Calculated properties

r²SCAN, initial state alone run on Sb6Te13 in P-3m1, element: Te finished: mean initial-state estimate of the Te 3d5/2 binding energy = 572.15 eV, range of the initial-state estimates of Te 3d5/2 over the sites = 1.92 eV